DFT results

formula & system & functional & remark & result \\
\hline
clean Ru(0001) & dichlorobis(cyclopentadienyl)hafnium adsorbed on a full inhibitor layer of aniline (bound by aniline → C6H6N* + ½ H2; 1.9 per nm²), A = 1.57 nm², P = 10 Pa & transition-state theory on rev-vdW-DF2//r2SCAN+rVV10 & not checked against measurements; with estimated vibrations & log10 θ$_{mol}$,eq (fractional, non-reactive) at 250 °C -5.7 \\
O vacancy near the monoclinic-ZrO$_{2}$(001)/amorphous-SiO$_{2}$ interface & 0.7 Å into the monoclinic ZrO2 from interface 1, total charge +1, reaction: H in the O vacancy → the vacancy + H on a nearby anion & hybrid DFT (HSE06) & one path at one site in one model; not checked against measurements & activation energy of the forward reaction 2.65 eV; reverse activation energy 0.04 eV; ΔE = E$_{final}$ − E$_{initial}$ 2.61 eV \\
hydroxylated m-HfO$_{2}$($\bar{1}$11) with terminal and bridging OH coverages of 2.3 and 2.3 nm⁻² & N atom (bonded to 2 C and Hf, and to Hf of the surface; one of 2 alike) of intact adsorbed Hf(NEtMe)4, adsorption density 0.76 nm⁻² & r2SCAN on r2SCAN+rVV10 geometries & - & atoms-in-molecules (AIM) charge on N in the ground state -1.26 e; net Bader charge of the core-ionized nitrogen atom, core-hole charge included -1.20 e; number of electrons gained by the adsorbate on core-hole formation from Bader analysis, which overestimates the charge transfer 0.20; max–min spread in initial-state N 1s chemical shifts among like atoms 0.22 eV \\
gaseous TiCl3(OSiH3) & name: trichloro(siloxo)titanium & ωB97M-V//ωB97X-D3(BJ) & - & Ti 3d character of the excess-electron orbital in the relaxed anion 72 %; Cl 3p character of the excess-electron orbital in the relaxed anion 16 %; added-electron orbital character not attributable to occupied free-atom shells (geometry-optimized anion) 9 %; root-mean-square orbital radius r$_{rms}$ of the excess electron (relaxed anion) 1.3 Å \\
low-density non-crystalline InGaZnO$_{4}$ (mass density 4.75 g/cm³) & O atom (bonded to 2 In and 1 Zn; 3.04 Å from the defect) at interstitial H (charge -1; as H on metal; nearest metals Zn at 1.6 Å, In at 2.5 Å, Zn at 2.7 Å, Zn at 3.0 Å and In at 3.1 Å) & LAK on r2SCAN geometries & such values missed their lab check; a learned potential made the glass; usually not the lowest form at this charge; includes a lasting rearrangement of the glass & ¹⁷O quadrupolar coupling constant C_Q 4.97 MHz \\
electron-impact ion-pair formation from gas-phase FeCl(CO) giving Fe(CO)⁺ and Cl⁻ & - & B2GP-PLYP-D3(BJ)//ωB97X-D3(BJ) & not checked against measurements; spin-contaminated & reaction threshold energy from thermochemistry at 0 K 7.49 eV \\
C(0001) (graphite) & one impact of a neutral 5 eV Ar atom, polar angle of incidence 45°, impact parameters of 1.90 Å and 0.92 Å with respect to two first-layer C atoms, surface temperature 0 K, evaluated when the force on the projectile peaks & PBEsol on r2SCAN geometries & not checked against measurements; one trajectory, not a mean & potential energy V (zero for the slab at rest with the projectile far away) 1.58 eV \\
a-SiO$_{2}$ with a surface OH coverage of 4.1 per nm² & reaction O-H* + Ru(EtCp)2 → O-Ru(EtCp)* + EtCpH (Ru(EtCp)2 = bis(ethylcyclopentadienyl)ruthenium) at a full inhibitor layer of butyl(dimethylamino)dimethylsilane (bound by SiMe2(nBu)(NMe2) + H* → SiC6H15* + C2H7N; 2.1 per nm²), less one molecule per cell,, surface cell area 1.45 nm² & rev-vdW-DF2//r2SCAN+rVV10 & not checked against measurements; one patch of a glass that a learned potential made; the slab has a lower form & reaction energy before product desorption, relative to the separated reactants 0.55 eV \\